amorphous ternary oxide containing indium and zinc in a mole ratio of 5 to 1, O atom (neighbours In at 2.07 Å (which has 5 O), In at 2.09 Å (5 O), In at 2.12 Å (5 O)), defect-free quenched configuration #7 by r2SCAN ΔSCF (remark: not checked against measurements; a learned potential made the glass) -> ΔBE(O 1s) relative to the O mean in the defect-free film 0.14 eV
hydroxylated α-Al2O3(0001), with 15.3 bridging OH per nm², C atom (bonded to 3 H and N; one of 2 alike) of intact adsorbed AlH3(NEtMe2), coverage 0.73 per nm² by PBEsol ΔSCF on r2SCAN+rVV10 geometries (remark: not checked against measurements) -> core-level C 1s binding-energy shift (relative to C bonded to 3 H and N in gaseous AlH3(NEtMe2)) -1.24 eV
C diffusion along the Σ5(310)[001] STGB in fcc Ir by RPBE (remark: the same calculation in r2SCAN missed its lab check) -> solute segregation energy from the preferred site in bulk iridium (negative for binding) -1.70 eV
vacuum-separated HfO2 (111) slab containing 6 cation planes and constructed from the non-centrosymmetric orthorhombic structure (space group Pca2_1), polar along c, 1×2 in-plane supercell, 2 ion pairs adsorbed (OH⁻ on the positive side, H⁺ on the negative side), 2 substitutional aluminum on hafnium sites and 1 oxygen vacancy per 90 Å² supercell, dopants in the cation plane nearest the negative polar surface by r2SCAN+rVV10 (remark: not checked against measurements; includes a lasting rearrangement of the host) -> average effective coordination number of Al 4.4, average bond length around aluminum 1.837 angstrom, average Bader charge on the aluminum atoms 2.49 e, d_min(Al–Al) 3.07 angstrom, shortest Al–V_O distance 2.49 angstrom, bond-vector change averaged over bonds far from the dopants 0.00 angstrom
surface reaction HCO_ads → CH_ads + O_ads on single-crystal Rh(100) by harmonic transition-state theory on optB88-vdW//rev-vdW-DF2 (remark: the same calculation in rev-vdW-DF2 missed its lab check on barriers) -> log10 k_fwd (s⁻¹) at 200 °C 2.5, log10 k_fwd (s⁻¹) at 300 °C 4.3, log10 k_fwd (s⁻¹) at 400 °C 5.6, log10 of the reverse reaction rate per site in s⁻¹ at unit coverages and 300 °C 1.9
Ge(111) with a monolayer of F (one on each outermost Ge atom), etch step (*Ge)GeF3 + H2O(g) → *GeH + GeF3(OH)(g) (H2O breaking the last Ge-Ge back bond; once the site has reacted with 2 F2), lateral cell size: 1.25 nm² by rev-vdW-DF2//r2SCAN+rVV10 (remark: r2SCAN+rVV10 missed its lab check on barriers; a higher saddle may lie on the way; an adsorbed atom starts beneath the surface; may include the relief of strain in an etched pit; other bonds change too) -> reverse barrier from the adsorbed products 0.60 eV
amorphous ternary oxide containing gallium and zinc in a mole ratio of 5 to 1, Ga atom (bonded to 5 O; 3.31 Å from the defect) at interstitial H (charge +1; as a hydroxyl; nearest metals Ga at 2.3 Å, Zn at 2.4 Å, Zn at 2.8 Å, Ga at 3.0 Å and Ga at 3.3 Å) by r2SCAN (remark: not checked against measurements; a learned potential made the glass; without the cell's charged background, about 0.2 eV higher per unit of positive charge; with the core hole its sign may differ) -> ΔEB(Ga 1s, initial state) with respect to the pristine-film Ga average 0.17 eV, initial-state Ga 1s core-level shift (CLS) from the same atom's binding energy in the pristine structure 0.21 eV
Ti (space group P63/mmc), suspended (0001)-oriented film, 1.86 nm in thickness,, 8-monolayer film, J ∥ [11-20], 300 K by RPBE on rescaled r2SCAN geometries (remark: not checked against measurements; functionals differ widely on its moments) -> conductance per unit width in the ballistic limit (Fermi energy shifted by -0.2 eV) 14.6 G₀/nm, conductance per unit width in the ballistic limit (Fermi energy shifted by -0.1 eV) 13.2 G₀/nm, conductance per unit width in the ballistic limit (Fermi energy shifted by +0.1 eV) 18.8 G₀/nm, conductance per unit width in the ballistic limit (Fermi energy shifted by +0.2 eV) 24.5 G₀/nm
wurtzite AlN (space group P63mc), Co substituting for Al, charge 0, spin 2, about Cs symmetry, nucleus: Al with 4 N at 1.88 to 1.90 Å, 3.13 Å from the atom with the most spin, mean of 2 alike by DD-PBE0 on HSE06 geometries (remark: the isotropic part lacks core polarization) -> ²⁷Al Fermi contact coupling A_iso 1.14 MHz, axial part b of the aluminum-27 hyperfine interaction (A∥ = A_iso + 2b) 0.62 MHz
pristine hexagonal-phase La2O3(0001) slab after HF adsorption at 5.8 per nm², removal of one surface atom as LaF3(g), in-plane supercell area: 1.20 nm2 by RPBE//r2SCAN+rVV10 (remark: not checked against measurements; a rebuilt layer, which a real surface needn't reach; an upper bound) -> energy cost of removal at the easiest site found, with any ligands abstracted from the surface 4.89 eV
chd adsorbed on Mo(110) precovered with 2.3 acac per nm², 1.75 nm² cell, acac: acetylacetonate, chd: 1,3-cyclohexadiene by RPBE//rev-vdW-DF2 (remark: the same calculation in rev-vdW-DF2 missed its lab check on clean surfaces; the layer has a lower arrangement that the search missed; the clean surface's cell may differ in width) -> coverage-induced change in adsorption energy from the clean surface (positive if weaker) 1.89 eV
clean Si(001)-(2×1) surface, band of the Ge-H stretch of GeH2 bonded to Ge (the lower in wavenumber of 2 such; one mode per cell) at the reacting site after the step Ge2H6(g) → Ge2H5* + H* (at the two atoms of one dimer (bare Si and bare Ge)), slab model with a cell area of 2.4 nm² by PBEsol (remark: not checked against measurements; the product may have lower forms) -> IR intensity per cell with the field normal to the surface 5.2 km/mol